First-principles data

## UIr2Ge2 [I4/mmm], +2% biaxial strain in the (001) plane
DFT-PBEsol results
remark: not the ground state
cell volume per atom: 17.5 Å³/atom

## orthorhombic Ni2YLaGe4 [Amm2], biaxial ε∥ = -0.75%, (001) plane
BLYP results
theoretical bandgap energy: 0.00 eV